We ran HSE06 hybrid DFT on germanium replacing lanthanum in A-lanthanum(III) oxide (total magnetic moment 1 μB for q = 0 and 0 μB for q = -1, metastable configuration at q = 0) (remark: one charge is never the lowest (negative U); the host also self-traps holes; such energies were too low in their lab check) and found that its vertical emission energy for recombination of a valence band hole with the defect in charge state -1 is 1.14 eV and its vertical photoionisation energy for hole release from charge state 0 is 3.71 eV.

When a Si dangling bond (backed by two Si and one O) with added O near the interface of HfO2/SiO2 on Si(001) (d = 0.5 Å into Si, interface 4: lower Si(001)/SiO2) is calculated with TASK (remark: one site in one model; one charge is only metastable; a lower structure may be missing; the passivant also bonds to other atoms; includes a wider rearrangement of the stack; the same calculation in HSE06 missed its lab check), the energy of the 0/-1 charge transition level above the valence-band maximum of silicon is -0.27 eV.

When the silicon-titanium pair (Si_Hf–Ti_Hf) in baddeleyite-type hafnium dioxide (charge -1, spin 1/2, about C1 symmetry, nucleus: Ti with 7 O at 2.01 to 2.33 Å and 1 Si at 2.83 Å, part of the defect and with the most spin) is calculated with DD-PBE0 on HSE06 geometries (remark: transition-metal guests' couplings missed their lab check; the orbital term is left out, and may be large), the axial component of the ⁴⁷Ti hyperfine tensor, (A∥ − a_iso)/2 is 16.3 MHz.

We ran r2SCAN ΔSCF on r2SCAN+rVV10 geometries on a Br atom (in a molecule with no bond to the surface; bonded to Ti; one of 4 alike) of intact adsorbed TiBr4 on amorphous SiO2 surface at a coverage of 4.1 OH per nm² (adsorbed at an areal density of 0.69/nm²) (remark: not checked against measurements; one small patch, and a learned potential made the glass; the surface is metastable, as it has a lower form) and found that its Br 3d5/2 binding energy shift relative to Br bonded to Ti in gas-phase TiBr4 is -0.74 eV, its ΔBE_initial(Br 3d5/2) vs. Br bonded to Ti in TiBr4(g) is 0.10 eV and its final-state term of ΔBE(Br 3d5/2) vs. gas-phase TiBr4 (reference Br bonded to Ti) is -0.84 eV.

We ran HSE06 ΔSCF on r2SCAN geometries on an O atom (of a hydroxyl; neighbours Zn at 2.01 Å (which has 4 O), In at 2.24 Å (4 O); H at 0.980 Å; 0.98 Å from the defect) at interstitial H (charge -1; as a hydroxyl; nearest metals Zn at 2.5 Å, Zn at 2.6 Å, In at 2.7 Å, In at 2.8 Å and In at 3.1 Å) in amorphous In-Ga-Zn oxide (In:Ga:Zn = 1:3:6) (remark: a learned potential made the glass; metals trap two of the electrons, and in HSE06 such forms are almost never as stable as charge +1; without the cell's charged background, about 0.2 eV higher per unit of positive charge) and found that its ΔBE(O 1s) relative to the O mean in the defect-free film is 0.23 eV.

We ran ωB97M-V/SMD//B3LYP-D4 on the aqueous-phase attack of the NH2O⁻ ion that cleaves the Si–N bond of SiF3-N(SiH3)2 (a cluster representing silicon nitride) (with 3 extra explicit water molecules and 1 M etchant, via an associative route) (remark: this method missed its lab check; ωB97M-V's Si-N barriers are far below those from measured etch rates) and found that its gas-phase electronic component of the free-energy barrier at 25 °C is 130.2 kJ mol⁻¹, its continuum solvation correction ΔΔG_solv to the free-energy barrier at 25 °C is -84.0 kJ mol⁻¹, its ΔZPVE term in ΔG‡ (25 °C) is -2.2 kJ mol⁻¹, its thermal enthalpy term in the activation free energy at 25 °C is 0.5 kJ mol⁻¹ and its −TΔS‡ at 25 °C is -1.7 kJ mol⁻¹.

We ran transition-state theory on ωB97M-V//r2SCAN+rVV10 on the reaction Al(CH3)3(g) → Al(CH3)2* + CH3* (dissociative adsorption; Al(CH3)2 goes to the Sb atom and CH3 to the Ga atom) at two bonded surface atoms (bare Ga and bare Sb) on GaSb(110) surface without adsorbates (in-plane supercell area 1.58 nm²) (remark: r2SCAN+rVV10 missed its lab check on barriers) and found that its base-10 logarithm of the per-site rate (s⁻¹, per free site) of barrier crossing from the gas at 1 Torr and 550 °C is 3.9, its base-10 logarithm of the per-site rate (s⁻¹, per free site) of barrier crossing from the gas at 1 Torr and 700 °C is 3.3, its log10 of the rate coefficient in s⁻¹ for crossing the barrier out of the adsorbed state at 400 °C is 12.0, its log10 of the rate coefficient in s⁻¹ for crossing the barrier out of the adsorbed state at 550 °C is 12.1 and its log10 of the rate coefficient in s⁻¹ for crossing the barrier out of the adsorbed state at 700 °C is 12.2.

When nickel replacing silicon in beta-silicon carbide (3C polytype, charge -1, spin 3/2, about Td symmetry, nucleus: Si with 4 C at 1.88 to 1.89 Å, 6.16 Å from the atom with the most spin, mean of 12 alike) is calculated with r2SCAN on HSE06 geometries (remark: the isotropic part lacks core polarization), the A_iso(²⁹Si) is -0.52 MHz and the A_dip(²⁹Si) (A∥ = A_iso + 2A_dip) is -0.19 MHz.

We ran PBE0-D3(BJ)//ωB97X-D3(BJ) on the gas-phase abstraction Ir(EtCp)(CO)2 + NH2 → Ir(cyclo[C(CH2CH2)CHCHCHCH])(CO)2 + NH3 (remark: the same calculation in ωB97M-V missed its lab check on activation energies) and found that its activation enthalpy ΔH‡ at 298 K for the doublet pathway from isolated reactants is 12.7 kJ mol⁻¹.

We ran HSE06 on r2SCAN+rVV10 geometries on a bilayer of GaSe-type GaInSe2 (Se-In-Ga-Se from the bottom) on ZrSe2 in AbC AccA stacking (bottom-up stacking notation, uppercase anions, strained into a commensurate 1×1 cell) (remark: not checked against measurements) and found that its valence band edge E_v at the zone centre relative to the vacuum above the top surface is -5.987 eV, its VBM weight on layer 1 from the bottom is 97 %, its VBM weight on layer 2 from the bottom is 3 %, its E_CBM(M) − E_vac (top side) is -4.665 eV, its layer-resolved CBM weight (layer 1, numbered bottom to top) is 99 % and its layer-resolved CBM weight (layer 2, numbered bottom to top) is 1 %.

We ran optB88-vdW//rev-vdW-DF2 on SiH2I2 adsorbed on Ni/Si-terminated NiSi(111) precovered with 0.6 iPr-dad per nm² (1.54 nm² cell, iPr-dad: 1,4-diisopropyl-1,4-diazabutadiene) (remark: the same calculation in rev-vdW-DF2 missed its lab check on clean surfaces; an adsorbed state may be short-lived) and found that its E_ads (negative if bound) is -1.98 eV.

When the band of the wag of NH2 bonded to Hf (mixed with the rock of NH2 bonded to Hf; one mode per cell) at the reacting site before the step N-H* + N-Hf(NH2)3* → (N)2Hf(NH2)2* + NH3 (earlier: HfCl4 binds at N-H and loses Cl as HCl, then NH3 replaces the grafted group's Cl with NH2, releasing HCl (three times)) on AlN(10-10), with one NH2 on each top Al and one H on each top N (0.9 nm² cell) is calculated with GGA-PBEsol (remark: not checked against measurements; another conformer than in r2SCAN+rVV10; less sure, as it couples to atoms that were held), the per-cell infrared absorption intensity for light polarized normal to the surface is 6.0 km/mol.

We ran r2SCAN with HSE06 band edges on gold replacing tantalum in ferroelectric lithium tantalate (space group R3c) (growth conditions chosen to minimise the dopant's formation energy, chemical potentials of 0 eV (Au) and -8.51 eV (Ta) referenced to the elements) (remark: not checked against measurements) and found that its E_f(q = +3, E_F = E_VBM) is 1.15 eV, its E_f(q = +2, E_F = E_VBM) is 1.91 eV, its E_f(q = +1, E_F = E_VBM) is 2.82 eV, its E_f(q = 0, E_F = E_VBM) is 3.79 eV, its E_f(q = -1, E_F = E_VBM) is 6.52 eV and its E_f(q = -2, E_F = E_VBM) is 9.39 eV.

We ran DD-r2SCAN on the germanium-sulfur pair (Ge_Si–S_Si) in Si (silicon) (overall spin moment 0 μB when the defect charge is +2, 1 μB when it is +1) and found that its configuration-coordinate difference ΔQ between the q = +2 and q = +1 equilibrium geometries is 2.04 amu^½ Å and its peak atomic displacement for the +2/+1 charge-state pair is 0.19 Å.

We ran optB88-vdW//rev-vdW-DF2 on Ni(PF3)4* on the Ni-terminated δ-Ni2Si(100) surface (axes b < a < c) (remark: the same calculation in rev-vdW-DF2 missed its lab check on binding energies; some starts fell apart, so it may be short-lived) and found that its free energy of adsorption with harmonic vibrational contributions at 200 °C and 10 Pa is 0.54 eV.

When an O atom (bonded to 3 Ga and 1 Zn; 2.39 Å from the defect) at an O vacancy holding two H (charge +2; as one H on metal and a hydroxyl; the missing O was bonded to 1 In, 1 Ga and 2 Zn; nearest metals Zn at 1.9 Å, Zn at 2.0 Å, Ga at 2.2 Å, In at 2.4 Å and Ga at 3.5 Å) in amorphous In-Ga-Zn oxide (In:Ga:Zn = 1:4:1) is calculated with r2SCAN meta-GGA (remark: such values missed their lab check; a learned potential made the glass; the structure isn't a minimum in HSE06), the ¹⁷O QCC (C_Q) is -1.38 MHz and the asymmetry η_Q of the quadrupole coupling tensor is 0.84.